According to r2SCAN, Sb_Ga in wurtzite GaN (neutral charge state) has a Sb–N distance to the 3 nearest N neighbors of 2.11 Å, a longitudinal force constant ΦL(Sb–N) for the 3 N atoms nearest to Sb of 10.0 eV/Å², a separation between antimony and its 4th closest neighboring nitrogen atom of 2.63 Å and a Sb–N stretching force constant for the 4th nearest N atom of 0.2 eV/Å². According to r2SCAN, wurtzite-type GaN with calcium substituted on 25% and hafnium on 25% of the cation sites (σ = 0, monodomain, single SQS configuration, Ga24Ca12Hf12N48) (remark: not checked against measurements) has a stiffness tensor element c11 of 214 GPa, a stiffness tensor element c12 of 121 GPa, a stiffness tensor element c13 of 108 GPa, a stiffness tensor element c33 of 163 GPa and a stiffness tensor element c44 of 64 GPa. At the harmonic transition-state theory on r²SCAN+rVV10//rev-vdW-DF2 level, the reaction Mo((CH3)3CN)2* → Mo(CH3C(CH2)(CH3)N)((CH3)3CN)* + H* on Mo(111) (remark: the same calculation in rev-vdW-DF2 missed its lab check on barriers) shows a log10 of the rate constant of the forward reaction in s⁻¹ at 200 °C of 5.9, a log10 of the rate constant of the forward reaction in s⁻¹ at 300 °C of 7.1, a log10 of the rate constant of the forward reaction in s⁻¹ at 400 °C of 8.0 and a common logarithm of the rate constant of the back reaction in s⁻¹ per site, at 300 °C and unit coverages of 4.6. At the a collision-limit estimate on PBE0-D3(BJ) level, the gas-phase reaction [Mg(iPr)2]2 → 2 Mg(iPr)2 (remark: not checked against measurements) shows an upper-bound log10 k(p→∞) at 200 °C, with k in s⁻¹ of 6.5, an upper-bound log10 k(p→∞) at 300 °C, with k in s⁻¹ of 8.8 and an upper-bound log10 k(p→∞) at 400 °C, with k in s⁻¹ of 10.4. According to LAK + defect scattering theory, off-center substitutional Cl at the W site in W5Si3 [I4/mcm] (W site, Wyckoff 4b) (remark: not checked against measurements; spin-orbit coupling would change it) has a Tr(Δρ0)/(3c) (c → 0) of 64.3 μΩ cm per at.%. At the r²SCAN+rVV10 level, the reaction O-H* + HfCp(NMe2)3 → O-Hf(NMe2)3* + CpH (HfCp(NMe2)3 = (cyclopentadienyl)tris(dimethylamido)hafnium) on a-Si2N2O (NH2: 1.7 nm⁻², OH: 3.4 nm⁻², NH: 3.4 nm⁻²) (surface cell area 1.18 nm²) (remark: this method missed its lab check on barriers; its edge-sharing tetrahedra may be unusually reactive; one patch of a glass that a learned potential made; the slab has a lower form) shows a reaction barrier from the adsorbed state of 0.95 eV and a transition-state energy relative to the separated reactants of -0.06 eV. According to transition-state theory on r²SCAN+rVV10, the reaction Mo(NMe2)4 → Mo(NMe2)3* + NMe2* (Mo(NMe2)4 = tetrakis(dimethylamido)molybdenum) at a full inhibitor layer of acetylacetone (enol) (bound by Hacac → C5H7O2* + ½ H2; 2.7 per nm²) on bare W(110) surface (1.48 nm² periodic slab, gas held at 10 Pa) (remark: not checked against measurements; a structure isn't fully relaxed; from a constrained structure, not a true saddle; its electronic state is in doubt; the inhibitors move aside, over an unknown barrier; with estimated vibrations) has a log10(ν / s⁻¹) of the reaction out of the adsorbed state at 250 °C of 8.6 and a log10 of the forward rate constant from the adsorbed state (s⁻¹) at 250 °C of -47.0. According to r²SCAN+rVV10//rev-vdW-DF2, the reaction CH3CCH3* → CH3CCH2* + H* on Si-terminated C49-TiSi2(021) (axes a < c < b) (remark: the same calculation in rev-vdW-DF2 missed its lab check) has an energy barrier for the surface reaction from the adsorbed initial state of 0.49 eV. At the ωB97M-V//ωB97X-D3(BJ) level, WF4(NCO)⁺ formation from gas-phase WF5(NCO) (e⁻ + WF5(NCO) → WF4(NCO)⁺ + F + 2e⁻) (remark: not checked against measurements) shows a thermodynamic threshold (T = 0 K) of 13.19 eV. At the rev-vdW-DF2//r²SCAN+rVV10 level, HfCl4 adsorbed on AlN(0001), with NH2 on three in four of the top Al atoms and NH3 on the rest (coverage 1.00 per nm², intact) (remark: not checked against measurements; the slab has an unscreened polarization field) shows an adsorption energy E_ads (negative = exothermic) of -1.30 eV. According to rev-vdW-DF2//r²SCAN+rVV10, the reaction [C2H5S]* + Hf(NMe2)4 → NMe2* + [C2H5S]Hf(NMe2)3 (Hf(NMe2)4 = tetrakis(dimethylamido)hafnium) at a full inhibitor layer of ethanethiol (bound by EtSH → C2H5S* + ½ H2; 6.3 per nm²), less one molecule per cell, on bare Ru(0001) (1.57 nm² cell) (remark: not checked against measurements; from a constrained structure, not a true saddle) has a transition-state energy relative to the separated reactants of 3.10 eV and a reaction barrier from the adsorbed state of 3.65 eV. At the harmonic transition-state theory on optB88-vdW//rev-vdW-DF2 level, the surface reaction SiClI_ads → SiI_ads + Cl_ads on NiSi(111), Ni/Si termination (remark: the same calculation in rev-vdW-DF2 missed its lab check on barriers; no saddle, as the path falls straight to the products; further bonds break past the saddle) shows a common logarithm of the rate constant of the back reaction in s⁻¹ per site, at 300 °C and unit coverages of 3.8. At the PBEsol + non-self-consistent spin-orbit coupling on rescaled r²SCAN geometries level, an unsupported (111) film with a thickness of 1.76 nm, made of Rh [Fm-3m] (8-layer slab at 300 K, current in the [1-21] direction) (remark: not checked against measurements; the relaxation wasn't fully converged; functionals differ widely on its moments) shows a Sharvin conductance per unit width with EF shifted by -0.2 eV of 44.6 G₀/nm, a Sharvin conductance per unit width with EF shifted by -0.1 eV of 40.4 G₀/nm, a Sharvin conductance per unit width with EF shifted by +0.1 eV of 40.6 G₀/nm and a Sharvin conductance per unit width with EF shifted by +0.2 eV of 40.2 G₀/nm. According to RPBE-D3//r²SCAN+rVV10, acetylacetone (enol) adsorbed on hydroxylated anatase TiO2(001), with 4.7 terminal OH per nm² (molecularly adsorbed at 0.78 per nm²) (remark: not checked against measurements; the real surface's reconstruction is left out) has an adsorption energy E_ads (negative = exothermic) of -0.76 eV. According to HSE06, missing O atom with 2 F atoms added, near the boundary of amorphous HfO2 on amorphous InGaZn4O7 (z = 1.0 Å into amorphous HfO2, with z = 0 at interface 1) (remark: one site in one model; shallow levels aren't counted) has a charge state stable throughout the band gap of amorphous InGaZn4O7 of 0.00 e. According to transition-state theory on r²SCAN+rVV10, the etch step (*O)2TiF2 + HCl(g) → (*O)TiClF2 + *OH (HCl breaking the Ti-O back bond; once the site has reacted with 1 HF; Ti in place of the reacting Si atom; the site also has a dative bond to *OH) on (101) surface of α-cristobalite SiO2 with a single-silanol density of 4.9 nm⁻² (cell area 1.63 nm²) (remark: this method missed its lab check on barriers) has a decadic logarithm of the barrier-crossing frequency per vacant site in s⁻¹ from the gas at 1 Torr and 25 °C of -2.1, a decadic logarithm of the barrier-crossing frequency per vacant site in s⁻¹ from the gas at 1 Torr and 250 °C of -0.2, a decadic logarithm of the barrier-crossing frequency per vacant site in s⁻¹ from the gas at 1 Torr and 600 °C of 0.8, a log10 of the elementary-step rate constant in s⁻¹ from the adsorbed state at T = 25 °C of 2.8, a log10 of the elementary-step rate constant in s⁻¹ from the adsorbed state at T = 250 °C of 6.7 and a log10 of the elementary-step rate constant in s⁻¹ from the adsorbed state at T = 600 °C of 8.7. At the RPBE//rev-vdW-DF2 level, Si2Cl6 on Si-terminated NbSi2(10-12) (remark: the same calculation in rev-vdW-DF2 missed its lab check) shows an E_ads (negative if bound) of 0.43 eV and a formation energy referenced to gas-phase HCl, SiH4 and H2 of -3.58 eV. At the PBE0-D3(BJ)//ωB97X-D3(BJ) level, the gas-phase DEA channel WO2(NH2) + e⁻ → WO2 + NH2⁻ (remark: not checked against measurements) shows a thermodynamic threshold (T = 0 K) of 4.11 eV. At the r²SCAN-D4//ωB97X-D3(BJ) level, gaseous AlCl2(NEt2) (name: dichloro(diethylamido)aluminium) (remark: not checked against measurements) shows an adiabatic ionisation energy of 7.82 eV, an AEA of 0.84 eV and a VDE of the anion of 1.88 eV. According to RPBE, Ir(111) with adsorbed BH3 and no other surface species or termination layer (coverage 0.98 per nm², reacted: split into BH (on Ir) and 2 × H (on Ir), 2 B-H bonds opened) (remark: the same calculation in r2SCAN+rVV10 missed its lab check; counts from the monomer, though the vapour can be largely dimers; other products may be lower) has a reactive adsorption energy from the gas (negative if exothermic) of -2.54 eV. According to ωB97M-V/SMD//B3LYP-D4, the aqueous cleavage of the Si-O bond of Si(OH)F2-OSiH3 (a cluster model of SiO2) by water (helped by NH4⁺) (3 additional explicit H₂O, etchant at 1 mol L⁻¹, associative reaction path) (remark: this method missed its lab check) has an electronic part (gas phase) of the Gibbs activation barrier at 25 °C of -10.8 kJ mol⁻¹, an implicit solvation contribution to the free energy barrier at 25 °C of -9.7 kJ mol⁻¹, a ΔZPE‡ at 25 °C of 11.7 kJ mol⁻¹, a thermal enthalpy contribution to the Gibbs free energy of activation at 25 °C of -4.2 kJ mol⁻¹ and an entropy correction (-TΔS) to the Gibbs activation energy at 25 °C of 63.3 kJ mol⁻¹. According to r²SCAN + Boltzmann transport with a constant mean free path, Sr2Nb5O9 [P4/mmm] (r²SCAN geometry) (remark: not checked against measurements) has a three-axis average of the transverse orbital MR at a field-mean free path product of 100 T nm of 0.89 %, a three-axis average of the transverse orbital MR at a field-mean free path product of 1000 T nm of 49 %, an orbital contribution to the longitudinal magnetoresistance at Bλ = 100 T nm, averaged over x, y and z of 0.12 % and an orbital contribution to the longitudinal magnetoresistance at Bλ = 1000 T nm, averaged over x, y and z of 1.1 %. According to harmonic transition-state theory on r²SCAN+rVV10//rev-vdW-DF2, *CH2CH + *O → *CH2C + *OH on Pt(111) (remark: the same calculation in rev-vdW-DF2 missed its lab check on barriers) has a log10 of the site-normalized forward rate constant in s⁻¹ at unit coverages, 200 °C of -1.1, a log10 of the site-normalized forward rate constant in s⁻¹ at unit coverages, 300 °C of 1.5, a log10 of the site-normalized forward rate constant in s⁻¹ at unit coverages, 400 °C of 3.3 and a common logarithm of the rate constant of the back reaction in s⁻¹ per site, at 300 °C and unit coverages of -1.2. According to HSE06, a dangling bond on an N atom bonded to three Ga, near the Al2O3–Al0.25Ga0.75N(0001) interface (within the Al0.25Ga0.75N layer, 1.2 Å from interface 2, where its N-polar (000-1) surface meets Al2O3, EF at the Al0.25Ga0.75N VB edge, molecular H2 reference state) (remark: one site in one model; not checked against measurements) has a formation energy starting from the H-saturated site, charge state q = 0 of 2.55 eV and a formation energy starting from the H-saturated site, charge state q = -1 of 4.08 eV.